Computed values

When Al5Zn (Cm, no. 8) is calculated with r2SCAN meta-GGA, the colour CIELAB (L*) is 97, the colour CIELAB (a*) is 0.00, the colour CIELAB (b*) is 0.00 and the colour CIELAB (C*) is 0.00.
We ran r2SCAN meta-GGA on Ga8Pd (I4/mmm, no. 139) and found that its colour CIELAB (L*) is 95, its colour CIELAB (a*) is 0.00, its colour CIELAB (b*) is 0.00 and its colour CIELAB (C*) is 0.00.
When SrAg3As2 (C2/m) is calculated with r2SCAN meta-GGA, the colour CIELAB (L*) is 70, the colour CIELAB (a*) is 1, the colour CIELAB (b*) is -3 and the colour CIELAB (C*) is 3.
We ran r2SCAN meta-GGA on Ag2Pt7La3 (R-3m, no. 166) and found that its colour CIELAB (L*) is 80, its colour CIELAB (a*) is 0.00, its colour CIELAB (b*) is 4 and its colour CIELAB (C*) is 4.
When Bi2AgBa2 (C2/m, no. 12) is calculated with r2SCAN+rVV10, the colour CIELAB (L*) is 73, the colour CIELAB (a*) is -1, the colour CIELAB (b*) is 4 and the colour CIELAB (C*) is 4.
We ran r2SCAN meta-GGA on Cu3TeS2 (C2/m, no. 12) and found that its colour CIELAB (L*) is 68, its colour CIELAB (a*) is -3, its colour CIELAB (b*) is 13 and its colour CIELAB (C*) is 13.
We ran r2SCAN meta-GGA on Sc2TaRu5Si2 (P4/mbm) and found that its colour CIELAB (L*) is 77, its colour CIELAB (a*) is -1, its colour CIELAB (b*) is -1 and its colour CIELAB (C*) is 2.
When Sn2AgPdLa (I-4m2, no. 119) is calculated with r2SCAN meta-GGA, the colour CIELAB (L*) is 74, the colour CIELAB (a*) is -1, the colour CIELAB (b*) is 7 and the colour CIELAB (C*) is 7.
We ran r2SCAN meta-GGA on Heusler MnRu2Si and found that its colour CIELAB (L*) is 77, its colour CIELAB (a*) is 0.00, its colour CIELAB (b*) is 0.00 and its colour CIELAB (C*) is 0.00.
We ran r2SCAN meta-GGA on MoW14Ta (Cmmm, no. 65) and found that its colour CIELAB (L*) is 79, its colour CIELAB (a*) is 0.00, its colour CIELAB (b*) is 3 and its colour CIELAB (C*) is 3.
We ran r2SCAN meta-GGA on Mn2Pd4AlSn (R-3m) and found that its colour CIELAB (L*) is 73, its colour CIELAB (a*) is 8, its colour CIELAB (b*) is 11 and its colour CIELAB (C*) is 13.
We ran r2SCAN meta-GGA on TiRhZn6 (P-6m2) and found that its colour CIELAB (L*) is 75, its colour CIELAB (a*) is 4, its colour CIELAB (b*) is -3 and its colour CIELAB (C*) is 5.